With r2SCAN, from the optical spectrum, we obtain for hexagonal BiIn₂GaO₅ in P6̄m2, No. 187 a plasma energy of the free electrons of 4.69 eV.
Calculations on cubic La₁₂Rh₆Bi in Im3̄, No. 204 with r2SCAN, from the optical spectrum yield a plasma energy of the free electrons of 1.79 eV.
With r2SCAN, from the optical spectrum, we obtain for Mg2SiB6 in P6/mmm a plasma energy of the free electrons of 6.91 eV.
Calculations on tetragonal HfZrCu in I4mm, No. 107 (wavelength: 633, thickness: 10) with r2SCAN, from the optical spectrum yield a plasma energy of the free electrons of 3.59 eV.
Calculations on tetragonal Li₂Ti₃O₆ in I4₁/amd, No. 141 with r2SCAN, from the optical spectrum yield a plasma energy of the free electrons of 3.60 eV.
With r2SCAN, from the optical spectrum, we obtain for orthorhombic PtGe a plasma energy of the free electrons of 4.55 eV.
Calculations on tetragonal Pd₂Cu₅Be₅ in P4/nmm, No. 129 (wavelength: 532, thickness: 10) with PBEsol, from the optical spectrum yield a plasma energy of the free electrons of 7.72 eV.
Calculations on La2O2Te5 in Cmcm with r2SCAN, from the optical spectrum yield a plasma energy of the free electrons of 6.80 eV.
Calculations on orthorhombic Cs₇Rb₂AuO in Cmcm, No. 63 (wavelength: 633, thickness: 10) with r2SCAN, from the optical spectrum yield a plasma energy of the free electrons of 1.66 eV.
Calculations on tetragonal NaLi₇Cu₄Pb₂Sn₂ in P4̄2m, No. 111 with r2SCAN, from the optical spectrum yield a plasma energy of the free electrons of 5.93 eV.
Calculations on hexagonal LaMgPt in P6̄2m, No. 189 with r2SCAN, from the optical spectrum yield a plasma energy of the free electrons of 3.30 eV.
Calculations on hexagonal LaSi₂ in P6/mmm, No. 191 with r2SCAN, from the optical spectrum yield a plasma energy of the free electrons of 6.14 eV.